DFT results

CuAg3Ge2S4Te2 [P1, triclinic]
functional: SG4
energy of mixing from Ag2GeS2Te and Cu2GeS2Te in the Imm2 structure: 0.197 meV/atom